At the r²SCAN level, a C dangling bond (backed by three Si, a C adatom over a second-layer C) with N in place of the C near the interface of SiO2 on the polar faces of 4H-SiC (a-SiO2, 0.4 Å from interface 1 with the Si-terminated (0001) face of 4H-SiC) (remark: one site in one model; one charge is only metastable; includes a wider rearrangement of the stack; the same calculation in HSE06 missed its lab check) shows a transition level above valence band of 4H-SiC (-1/-2) of 2.82 eV.